First-principles data

Q: What does MACE-MPA-0+D3(BJ) (machine-learned potential) give for Sn6Se11S (space group Cm)?
A: The formation energy is -0.42 eV/atom.

Q: What does rev-vdW-DF2 give for TiHf3S2Se6 (space group C2)?
A: The formation energy is -1.37 eV/atom.

Task: estimate the HSE06 result for Y3GeTe2 (space group Immm) (remark: doubtful: it includes the strain energy of another functional's geometry).
Answer: formation energy -1.50 eV/atom

Q: What does HSE06 give for AgLiCs2Br2Cl2 (space group Pmm2)?
A: The formation energy is -1.61 eV/atom.

Task: estimate the HSE06 result for GaZn3Pd2Ir4Fe2Ti4 (space group Fmm2) (remark: doubtful: it includes the strain energy of another functional's geometry).
Answer: formation energy -0.62 eV/atom

Q: What does LDA give for Ru2Co2NiAl5 (space group R-3m) (remark: doubtful: it includes the strain energy of another functional's geometry)?
A: The formation energy is -0.69 eV/atom.

Task: estimate the r²SCAN+rVV10 result for SrCaPd6Ga (space group Cm).
Answer: formation energy -0.63 eV/atom

Q: What does PBEsol give for V2NbC2 (space group R-3m)?
A: The formation energy is -0.56 eV/atom.

Q: What does r²SCAN+rVV10 give for Bi4In8SeS3 (space group C222) (remark: doubtful: it includes the strain energy of another functional's geometry)?
A: The formation energy is -0.31 eV/atom.

Task: estimate the MACE-MPA-0 (machine-learned potential) result for PdCo3V12 (space group Fm-3).
Answer: formation energy -0.17 eV/atom

Task: estimate the PBEsol result for ZrTi2Pd5 (space group Imm2).
Answer: formation energy -0.66 eV/atom

Q: What does HSE06 give for V6NbTa3Si6 (space group Amm2)?
A: The formation energy is -0.71 eV/atom.

Q: What does r²SCAN give for Co6WTa3 (space group P1)?
A: The formation energy is 0.01 eV/atom.

Q: What does PET-OMAD-S (machine-learned potential) give for ZnCa4Ba (space group P4/mmm)?
A: The formation energy is -0.05 eV/atom.

Task: estimate the PET-OMat-S (machine-learned potential) result for Cr2W6V3 (space group C2/m).
Answer: formation energy -0.03 eV/atom

Task: estimate the r²SCAN result for La3GeS2 (space group Immm).
Answer: formation energy -2.02 eV/atom

Q: What does r²SCAN give for FeTaAs (space group P-62m) (remark: doubtful: it relaxed to a cell whose proportions differ from the given one's by over 8%)?
A: The formation energy is -0.25 eV/atom.

Q: What does r²SCAN+rVV10+SOC give for RhRuZrHf (space group F-43m) (remark: doubtful: it includes the strain energy of another functional's geometry)?
A: The formation energy is -0.80 eV/atom.

Q: What does r²SCAN+rVV10+SOC give for a sheet of NbPo2H (space group R3m) (1 layer) (remark: doubtful: it includes the strain energy of another functional's geometry)?
A: The formation energy is -0.18 eV/atom.

Q: What does PET-OMat-S (machine-learned potential) give for AlGa2Fe5 (space group I4/mmm)?
A: The formation energy is -0.12 eV/atom.

Q: What does r²SCAN+D3(BJ) give for a sheet of In6TeS2Se3 (space group Cm) (1 layer)?
A: The formation energy is -0.60 eV/atom.

Task: estimate the r²SCAN+SOC result for Ag5MgSr (space group I-4m2) (remark: doubtful: it includes the strain energy of another functional's geometry).
Answer: formation energy -0.20 eV/atom

Task: estimate the HSE06 result for Ga2BAs2Sb (space group Imm2).
Answer: formation energy -0.17 eV/atom

Task: estimate the SCAN+rVV10 result for a sheet of VMo2S3Se3 (space group Cm) (number of layers: 1) (remark: doubtful: it includes the strain energy of another functional's geometry).
Answer: formation energy -0.79 eV/atom